| crystal | symmetry | case | functional | remark | result |
|---|---|---|---|---|---|
| MgCdS2 (11-20) | R3m, #160 | 4.1 Å thick layer | r2SCAN | - | ionization potential (IP) 6.55 eV |
| Hf3ZrN | Pm-3m | neutral Zr vacancy, 35-atom cell, from the pure elements | r2SCAN | - | formation energy E_f 2.80 eV |
| Hf3ZrTi4As4 | Amm2, #38 | - | r2SCAN | - | aggregate shear-wave velocity VS 2.930 km s⁻¹; θD^el 375.5 K |
| Y3Ni2CuAl3 (10-10) | P-62m, #189 | 18.1 Å thick layer | HSE06 | - | work function φ 2.91 eV |
| Hg2Zn3SeTe4 (11-20) | R3m, #160 | 4.4 Å thick layer | N12 | doubtful: it includes the strain energy of another functional's geometry | surface energy σ 0.09 J/m² |
| La2ScFeO6 | P-1, #2 | neutral O_i, 30 atoms per supercell | r2SCAN | not the ground state | total magnetic moment per cell 15 μ_B; maximum site-projected spin moment 4.100 μ_B |
| Co2PtTe6 | P-31m | (11-20) surface, 13.4 Å film | PBEsol+DMFT | - | maximum long-time d-shell magnetic moment in the paramagnetic phase 0.213 μ_B; largest unscreened (instantaneous) d-shell local moment 1.399 μ_B; effective mass enhancement 1.173 |
| Sr3In2Sn2 | Immm, #71 | Al_Sn, substituted fraction x = 1/10 | HSE06 | - | DOS within ~0.4 eV of EF 0.273 states/eV per atom |
| LaNi9In2 (100) | P4/mbm, #127 | 12.3 Å thick layer | r2SCAN | - | average distance from each atom to its closest neighbor 2.478 Å; separation of the film's two opposite outermost atomic planes 10.85 Å; shortest interatomic distance d_min 2.339 Å |
| La2Rh2Pd4B | P4/mmm, #123 | In_Pd (13-fold site), substituted fraction x = 1/16 | r2SCAN | - | DOS within ~0.4 eV of EF 0.125 states/eV per atom |
| Ti4NiGe3 | I4/mcm, #140 | - | PBEsol | - | aggregate shear-wave velocity VS 3.077 km s⁻¹; θD^el 419.2 K |
| YZrAs | P4/nmm, #129 | P_As, substituted fraction x = 1/8 | r2SCAN+rVV10 | - | substitution energy -0.09 eV |